We ran TASK on an iron-on-aluminum substitution (Fe_Al) in ordered Al₀.₅Ga₀.₅P (P-4m2) (25% Fe) (remark: doubtful: the moment doesn't fit the electron count, so bands are partly filled on this k-mesh) and found that its net spin magnetic moment per cell is 4.505 Bohr magnetons and its largest atomic spin magnetic moment is 3.236 Bohr magnetons.

We ran r2SCAN+D3(BJ) on a substitutional boron impurity (B_C) in C (Fd-3m) (1 in 32) (remark: doubtful) and found that its net spin magnetic moment per cell is 0.000 Bohr magnetons and its largest atomic spin magnetic moment is 0.000 Bohr magnetons.

When a neutral indium vacancy (V_In) (site 2 of 4) in In₄GaP₂As₃ (Cm) (30-atom cell) is calculated with PBEsol (remark: doubtful: the moment doesn't fit the electron count, so bands are partly filled on this k-mesh), the net spin magnetic moment per cell is 0.748 Bohr magnetons and the largest atomic spin magnetic moment is 0.084 Bohr magnetons.

We ran PBE+D3(BJ) on a neutral indium vacancy (V_In) (site 2 of 3) in ordered In₀.₇₅Ga₀.₂₅P (P1) (32-atom cell) (remark: doubtful: the moment doesn't fit the electron count, so bands are partly filled on this k-mesh) and found that its net spin magnetic moment per cell is 0.688 Bohr magnetons and its largest atomic spin magnetic moment is 0.077 Bohr magnetons.

We ran PBEsol on a neutral Ag vacancy in AgHgAsS3 (Cc) (36-atom cell) and found that its net spin magnetic moment per cell is 0.965 Bohr magnetons and its largest atomic spin magnetic moment is 0.166 Bohr magnetons.

We ran PBE0 on a neutral molybdenum vacancy (V_Mo) (next to 3 Se and 3 Te) in ordered MoSe₁.₅Te₀.₅ (P3m1) (24-atom cell) and found that its net spin magnetic moment per cell is 0.000 Bohr magnetons and its largest atomic spin magnetic moment is 0.000 Bohr magnetons.

We ran PBE on an antimony-on-zinc substitution (Sb_Zn) (site 2 of 2) in ordered Cd₀.₅Zn₀.₅Te (P1) (1 in 8) and found that its net spin magnetic moment per cell is 0.999 Bohr magnetons and its largest atomic spin magnetic moment is 0.257 Bohr magnetons.

We ran PBE on a sodium-on-magnesium substitution (Na_Mg) in ordered Mg₀.₅Zn₀.₅Se (P6₃mc) (under +1.2% of biaxial strain in the (0001) plane (on the ordered crystal's own axes), 1 in 8) (remark: doubtful: the moment doesn't fit the electron count, so bands are partly filled on this k-mesh) and found that its net spin magnetic moment per cell is 0.880 Bohr magnetons and its largest atomic spin magnetic moment is 0.143 Bohr magnetons.

We ran PBE on a bismuth-on-tellurium substitution (Bi_Te) (site 2 of 2) in ordered MgS₀.₇₅Te₀.₂₅ (Pm) (1 in 4) (remark: doubtful) and found that its net spin magnetic moment per cell is 0.333 Bohr magnetons and its largest atomic spin magnetic moment is 0.193 Bohr magnetons.

When a zinc-on-indium substitution (Zn_In) in InGaO₃ (R32) (25% Zn) is calculated with LDA, the net spin magnetic moment per cell is 0.996 Bohr magnetons and the largest atomic spin magnetic moment is 0.156 Bohr magnetons.

We ran mBJ on a carbon-on-nitrogen substitution (C_N) in willemite-II Si₃N₄ (1 in 16) and found that its net spin magnetic moment per cell is 1 Bohr magnetons and its largest atomic spin magnetic moment is 0.411 Bohr magnetons.

We ran PBE on a mercury-on-aluminum substitution (Hg_Al) (site 3 of 3) in ordered Ga₀.₅Al₁.₅O₃ (R3) (1 in 12) and found that its net spin magnetic moment per cell is 1 Bohr magnetons and its largest atomic spin magnetic moment is 0.171 Bohr magnetons.

When a nitrogen-on-oxygen substitution (N_O) (site 2 of 4) in CdZn₂O₃ (R3) (4.17% N) is calculated with PBEsol (remark: doubtful: the k-mesh, or the interpolation on it, may be too coarse), the net spin magnetic moment per cell is 0.500 Bohr magnetons and the largest atomic spin magnetic moment is 0.112 Bohr magnetons.

We ran PW91 on an iron-on-cobalt substitution (Fe_Co) in PdCoO₂ delafossite (25% Fe) (remark: doubtful) and found that its net spin magnetic moment per cell is 0.756 Bohr magnetons.

When a gold-on-zinc substitution (Au_Zn) (site 1 of 2) in CdZn₂In₂O₆ (R3m) (1 in 8) is calculated with PBEsol+D3(BJ) (remark: doubtful: the moment doesn't fit the electron count, so bands are partly filled on this k-mesh), the net spin magnetic moment per cell is 0.556 Bohr magnetons and the largest atomic spin magnetic moment is 0.235 Bohr magnetons.

When an antimony-on-sulfur substitution (Sb_S) (site 3 of 5) in Zn₆S₅Se (P3m1) (1 in 20) is calculated with PBE+D3 (remark: doubtful: the moment doesn't fit the electron count, so bands are partly filled on this k-mesh), the net spin magnetic moment per cell is 0.557 Bohr magnetons and the largest atomic spin magnetic moment is 0.253 Bohr magnetons.

We ran RPBE on a bismuth-on-germanium substitution (Bi_Ge) in cubic In₂Ge₂O₇ (1 in 8) (remark: doubtful: the moment doesn't fit the electron count, so bands are partly filled on this k-mesh) and found that its net spin magnetic moment per cell is 0.889 Bohr magnetons and its largest atomic spin magnetic moment is 0.164 Bohr magnetons.

When an arsenic-on-sulfur substitution (As_S) (next to 3 Zr) in ZrVS₄ (P-6m2) (under +1% of biaxial strain in the (0001) plane, 1 in 16) is calculated with HSE06, the net spin magnetic moment per cell is 5.431 Bohr magnetons and the largest atomic spin magnetic moment is 1.282 Bohr magnetons.

When a neutral boron vacancy (V_B) in BP (Imm2) (under -1.2% of biaxial strain in the (110) plane, 32-atom cell) is calculated with PBEsol (remark: doubtful: the moment doesn't fit the electron count, so bands are partly filled on this k-mesh), the net spin magnetic moment per cell is 1.519 Bohr magnetons and the largest atomic spin magnetic moment is 0.130 Bohr magnetons.

We ran PBE on a zinc-on-sodium substitution (Zn_Na) in NaFeO₂ (C2/m) (1 in 8) (remark: doubtful: the moment doesn't fit the electron count, so bands are partly filled on this k-mesh) and found that its net spin magnetic moment per cell is 0.689 Bohr magnetons and its largest atomic spin magnetic moment is 3.798 Bohr magnetons.

When a neutral gallium vacancy (V_Ga) in ordered In₀.₇₅Ga₀.₂₅Se (P3m1) (32-atom cell) is calculated with PBE+D4+U (remark: doubtful), the net spin magnetic moment per cell is 0.334 Bohr magnetons and the largest atomic spin magnetic moment is 0.030 Bohr magnetons.

When As substituting for S (site 2 of 4) in ZrSnS4 (P-3m1) (1 in 24) is calculated with optB88-vdW (remark: doubtful: the moment doesn't fit the electron count, so bands are partly filled on this k-mesh), the net spin magnetic moment per cell is 0.782 Bohr magnetons and the largest atomic spin magnetic moment is 0.289 Bohr magnetons.

We ran r2SCAN on a neutral zinc vacancy (V_Zn) (site 3 of 5) in MgZn₅O₆ (P3m1) (36-atom cell) (remark: doubtful: the moment doesn't fit the electron count, so bands are partly filled on this k-mesh) and found that its net spin magnetic moment per cell is 1.81 Bohr magnetons and its largest atomic spin magnetic moment is 0.349 Bohr magnetons.

When a neutral native germanium interstitial (Geᵢ) in beta-Ge₃N₄ (42-atom cell) is calculated with AM05 (remark: doubtful: the moment doesn't fit the electron count, so bands are partly filled on this k-mesh), the net spin magnetic moment per cell is 0.777 Bohr magnetons and the largest atomic spin magnetic moment is 0.506 Bohr magnetons.